DFT-r2SCAN run on amorphous In2O3 (a-In2O3), O atom (bonded to 4 In; 2.02 Å from the defect) at interstitial H (charge +1; as a hydroxyl; nearest metals In at 2.4 Å, In at 2.4 Å, In at 2.5 Å, In at 2.7 Å and In at 3.5 Å) (remark: not checked against measurements; a learned potential made the glass; the structure isn't a minimum in HSE06; without the cell's charged background, about 0.2 eV higher per unit of positive charge; with the core hole its sign may differ) finished: O 1s binding energy shift in the initial-state approximation, relative to the O mean in the pristine film = 0.13 eV, initial-state contribution to the O 1s binding energy shift, referenced to the same atom with no defect present = 0.22 eV
DFT-r2SCAN run on amorphous In-Ga-Zn oxide (In:Ga:Zn = 3:1:2), O atom (bonded to 2 In and 2 Zn; 2.83 Å from the defect) at two interstitial H from a split H2 (charge 0; as one H on metal and a hydroxyl; the metals nearest to either H are Zn at 1.6 Å, Zn at 1.9 Å, Ga at 2.3 Å, Zn at 2.5 Å and In at 2.7 Å) (remark: not checked against measurements; a learned potential made the glass; includes a lasting rearrangement of the glass; with the core hole its sign may differ) finished: O 1s binding energy shift in the initial-state approximation, relative to the O mean in the pristine film = -0.16 eV, initial-state contribution to the O 1s binding energy shift, referenced to the same atom with no defect present = -0.20 eV
DFT-r2SCAN run on amorphous InZnO_x (In/Zn = 5/1), O atom (bonded to 2 In and 2 Zn; 2.67 Å from the defect) at interstitial H (charge -1; as H on metal; nearest metals In at 1.9 Å, In at 1.9 Å, In at 3.1 Å, In at 3.3 Å and Zn at 3.4 Å) (remark: not checked against measurements; a learned potential made the glass; usually not the lowest form at this charge; without the cell's charged background, about 0.2 eV higher per unit of positive charge; with the core hole its sign may differ) finished: O 1s binding energy shift in the initial-state approximation, relative to the O mean in the pristine film = 0.20 eV, initial-state contribution to the O 1s binding energy shift, referenced to the same atom with no defect present = -0.28 eV
DFT-r2SCAN run on amorphous mixed oxide of indium, gallium and zinc in the atomic proportions 3:1:1, O atom (bonded to 3 In and 1 Ga; 3.24 Å from the defect) at an O vacancy holding one H (charge +1; as H on metal; the missing O was bonded to 4 In; nearest metals In at 2.1 Å, In at 2.2 Å, In at 2.6 Å, In at 2.6 Å and In at 3.7 Å) (remark: not checked against measurements; a learned potential made the glass; without the cell's charged background, about 0.2 eV higher per unit of positive charge; with the core hole its sign may differ) finished: O 1s binding energy shift in the initial-state approximation, relative to the O mean in the pristine film = 0.73 eV, initial-state contribution to the O 1s binding energy shift, referenced to the same atom with no defect present = 0.18 eV
DFT-r2SCAN run on amorphous InGaO_x (In/Ga = 1/2), O atom (bonded to 3 Ga; 3.01 Å from the defect) at an O vacancy holding two H (charge +2; as one H on metal and a hydroxyl; the missing O was bonded to 1 In and 2 Ga; nearest metals Ga at 1.9 Å, In at 2.2 Å, Ga at 2.5 Å, Ga at 2.8 Å and Ga at 3.6 Å) (remark: not checked against measurements; a learned potential made the glass; without the cell's charged background, about 0.2 eV higher per unit of positive charge; with the core hole its sign may differ) finished: O 1s binding energy shift in the initial-state approximation, relative to the O mean in the pristine film = 0.84 eV, initial-state contribution to the O 1s binding energy shift, referenced to the same atom with no defect present = 0.49 eV
DFT-r2SCAN run on amorphous mixed oxide of indium, gallium and zinc in the atomic proportions 2:3:1, O atom (neighbours Zn at 1.93 Å (which has 4 O), In at 2.08 Å (4 O), In at 2.10 Å (5 O); 2.38 Å from the defect) at an O vacancy holding two H (charge 0; as two H on metals; the missing O was bonded to 2 In and 1 Ga; nearest metals Ga at 1.8 Å, In at 2.1 Å, In at 2.5 Å, Ga at 3.0 Å and Zn at 3.0 Å) (remark: not checked against measurements; a learned potential made the glass; with the core hole its sign may differ) finished: O 1s binding energy shift in the initial-state approximation, relative to the O mean in the pristine film = 0.20 eV, initial-state contribution to the O 1s binding energy shift, referenced to the same atom with no defect present = 0.57 eV
DFT-r2SCAN run on amorphous In-Ga-Zn oxide (In:Ga:Zn = 4:1:1), O atom (bonded to 4 In; 3.52 Å from the defect) at an O vacancy with one H 4.0 Å away (charge -1; as H on metal; the missing O was bonded to 4 In; the metals nearest to the vacant site are In at 1.7 Å, In at 1.9 Å, In at 2.0 Å, Zn at 3.7 Å and Ga at 3.8 Å) (remark: not checked against measurements; a learned potential made the glass; metals trap two of the electrons, and in HSE06 such forms are almost never as stable as charge +1; without the cell's charged background, about 0.2 eV higher per unit of positive charge; with the core hole its sign may differ) finished: O 1s binding energy shift in the initial-state approximation, relative to the O mean in the pristine film = 0.04 eV, initial-state contribution to the O 1s binding energy shift, referenced to the same atom with no defect present = -0.31 eV
DFT-r2SCAN run on amorphous mixed oxide of indium, gallium and zinc in the atomic proportions 5:1:6, O atom (bonded to 1 Ga and 2 Zn; 3.59 Å from the defect) at an O vacancy (charge +2; the missing O was bonded to 4 Zn; nearest metals Zn at 2.5 Å, Zn at 2.6 Å, Zn at 2.6 Å, Zn at 2.9 Å and Zn at 3.0 Å) (remark: not checked against measurements; a learned potential made the glass; without the cell's charged background, about 0.2 eV higher per unit of positive charge; with the core hole its sign may differ) finished: O 1s binding energy shift in the initial-state approximation, relative to the O mean in the pristine film = 0.33 eV, initial-state contribution to the O 1s binding energy shift, referenced to the same atom with no defect present = 0.32 eV
DFT-r2SCAN run on amorphous In-Ga oxide (In:Ga = 2:1), O atom (bonded to 3 In and 1 Ga; 3.22 Å from the defect) at an O vacancy (charge 0; the missing O was bonded to 2 In and 2 Ga; nearest metals In at 1.8 Å, Ga at 1.8 Å, In at 2.1 Å, Ga at 2.3 Å and Ga at 3.7 Å) (remark: not checked against measurements; a learned potential made the glass; with the core hole its sign may differ) finished: O 1s binding energy shift in the initial-state approximation, relative to the O mean in the pristine film = 0.39 eV, initial-state contribution to the O 1s binding energy shift, referenced to the same atom with no defect present = 0.27 eV
DFT-r2SCAN run on amorphous mixed oxide of indium, gallium and zinc in the atomic proportions 5:1:3, O atom (bonded to 1 In, 1 Ga and 2 Zn; 3.94 Å from the defect) at interstitial H (charge +1; as a hydroxyl; nearest metals In at 2.6 Å, In at 2.6 Å, In at 2.7 Å, In at 2.7 Å and In at 2.8 Å) (remark: not checked against measurements; a learned potential made the glass; without the cell's charged background, about 0.2 eV higher per unit of positive charge; with the core hole its sign may differ) finished: O 1s binding energy shift in the initial-state approximation, relative to the O mean in the pristine film = 0.17 eV, initial-state contribution to the O 1s binding energy shift, referenced to the same atom with no defect present = -0.01 eV
DFT-r2SCAN run on amorphous In-Zn oxide (In:Zn = 1:2), O atom (bonded to 2 In and 2 Zn; 2.82 Å from the defect) at interstitial H (charge -1; as H on metal; nearest metals In at 1.8 Å, Zn at 1.9 Å, Zn at 2.1 Å, In at 2.9 Å and In at 2.9 Å) (remark: not checked against measurements; a learned potential made the glass; usually not the lowest form at this charge; without the cell's charged background, about 0.2 eV higher per unit of positive charge; with the core hole its sign may differ) finished: O 1s binding energy shift in the initial-state approximation, relative to the O mean in the pristine film = 0.03 eV, initial-state contribution to the O 1s binding energy shift, referenced to the same atom with no defect present = 0.10 eV
DFT-r2SCAN run on amorphous Ga-Zn oxide (Ga:Zn = 1:5), O atom (bonded to 4 Zn; 3.91 Å from the defect) at interstitial H (charge +1; as a hydroxyl; nearest metals Zn at 2.4 Å, Ga at 2.5 Å, Zn at 2.6 Å, Zn at 2.6 Å and Zn at 2.8 Å) (remark: not checked against measurements; a learned potential made the glass; includes a lasting rearrangement of the glass; without the cell's charged background, about 0.2 eV higher per unit of positive charge; with the core hole its sign may differ) finished: O 1s binding energy shift in the initial-state approximation, relative to the O mean in the pristine film = 0.16 eV, initial-state contribution to the O 1s binding energy shift, referenced to the same atom with no defect present = 0.10 eV
DFT-r2SCAN run on amorphous Ga-Zn oxide (Ga:Zn = 2:1), O atom (bonded to 2 Ga and 1 Zn; 1.74 Å from the defect) at interstitial H (charge -1; as a hydroxyl; nearest metals Zn at 2.4 Å, Ga at 2.4 Å, Ga at 2.4 Å, Zn at 2.5 Å and Ga at 2.6 Å) (remark: not checked against measurements; a learned potential made the glass; metals trap two of the electrons; includes a lasting rearrangement of the glass; without the cell's charged background, about 0.2 eV higher per unit of positive charge; with the core hole its sign may differ) finished: O 1s binding energy shift in the initial-state approximation, relative to the O mean in the pristine film = 0.13 eV, initial-state contribution to the O 1s binding energy shift, referenced to the same atom with no defect present = 0.37 eV
DFT-r2SCAN run on amorphous In-Ga-Zn oxide (In:Ga:Zn = 2:1:2), O atom (bonded to 2 In and 1 Zn; to 2 In, 1 Ga and 1 Zn without the defect; 3.52 Å from the defect) at interstitial H (charge +1; as a hydroxyl; nearest metals In at 2.6 Å, In at 2.7 Å, Ga at 2.7 Å, In at 2.8 Å and In at 3.0 Å) (remark: not checked against measurements; a learned potential made the glass; without the cell's charged background, about 0.2 eV higher per unit of positive charge; with the core hole its sign may differ) finished: O 1s binding energy shift in the initial-state approximation, relative to the O mean in the pristine film = -0.35 eV, initial-state contribution to the O 1s binding energy shift, referenced to the same atom with no defect present = -0.18 eV
DFT-r2SCAN run on amorphous InGaO_x (In/Ga = 1/1), O atom (neighbours Ga at 1.86 Å (which has 4 O), In at 2.09 Å (5 O), In at 2.12 Å (6 O)), defect-free, melt-quenched sample 8 (remark: not checked against measurements; a learned potential made the glass) finished: O 1s binding energy shift in the initial-state approximation, relative to the O mean in the pristine film = 0.07 eV
DFT-r2SCAN run on amorphous Ga-Zn oxide (Ga:Zn = 1:1), O atom (bonded to 2 Ga and 2 Zn; 2.14 Å from the defect) at interstitial H (charge +1; as a hydroxyl; nearest metals Zn at 2.4 Å, Zn at 2.4 Å, Zn at 2.4 Å, Zn at 2.7 Å and Ga at 2.7 Å) (remark: not checked against measurements; a learned potential made the glass; without the cell's charged background, about 0.2 eV higher per unit of positive charge; with the core hole its sign may differ) finished: O 1s binding energy shift in the initial-state approximation, relative to the O mean in the pristine film = 0.01 eV, initial-state contribution to the O 1s binding energy shift, referenced to the same atom with no defect present = 0.00 eV